First-principles data

crystal & space group & theory & formation energy from the elements [eV atom⁻¹] \\
\hline
rhombohedral RbSbCrO$_4$ & R$\bar{3}$, rhombohedral & PBE+U & -2.0 \\